Calculated properties

Crystal	Space group	System	Functional	Largest local spin magnetic moment μ_spin [μB]
CdMn2SnO6	R3	-	LAK	4.446
SrMn2Bi2	No. 139	P = 0.5 GPa	r2SCAN meta-GGA	4.335